{"formula": "a shorted capacitor of wurtzite Al0.67Sc0.33N (0001) between Zr(0001) electrodes", "case": "8 cation planes thick, ordered alloy with zigzag chains of the rarer cation, hcp Zr strained to fit the film, single domain, at the interface that the polarization points away from", "xc": "r2SCAN+rVV10", "remark": "not checked against measurements; an interface reacted", "areal density of contacts from the film's N to the electrode's Zr [per nm²]": 43.4, "shortest length of contacts from the film's N to the electrode's Zr [Å]": 2.22, "mean length of contacts from the film's N to the electrode's Zr [Å]": 2.32, "areal density of contacts from the film's Al to the electrode's Zr [per nm²]": 21.7, "shortest length of contacts from the film's Al to the electrode's Zr [Å]": 2.86, "mean length of contacts from the film's Al to the electrode's Zr [Å]": 2.92}
{"formula": "ZrN/Al0.75Sc0.25N/ZrN stack in short circuit ((0001)-oriented wurtzite film, Zr-terminated (111) electrodes)", "case": "8 cation planes thick, ordered alloy with zigzag chains of the rarer cation, rock-salt ZrN strained to fit the film, abrupt single-domain model, at the interface that the polarization points toward", "xc": "r2SCAN+rVV10", "remark": "not checked against measurements", "areal density of contacts from the film's N to the electrode's Zr [per nm²]": 2.8, "shortest length of contacts from the film's N to the electrode's Zr [Å]": 2.80, "mean length of contacts from the film's N to the electrode's Zr [Å]": 2.80, "areal density of contacts from the film's Al to the electrode's Zr [per nm²]": 25.1, "shortest length of contacts from the film's Al to the electrode's Zr [Å]": 3.00, "mean length of contacts from the film's Al to the electrode's Zr [Å]": 3.04}